Task: estimate the r²SCAN result for HfCu₃S₄ (space group Amm2).
Answer: volume 17.9 A^3/atom

Q: What does r²SCAN give for VAlY₂O₆ (space group P2₁/c)?
A: The volume is 10.7 A^3/atom.

Task: estimate the r²SCAN result for GaZnPt₂ (space group P4/mmm).
Answer: volume 14.4 A^3/atom

Task: estimate the r²SCAN result for C14 Co₂Mg.
Answer: volume 13.2 A^3/atom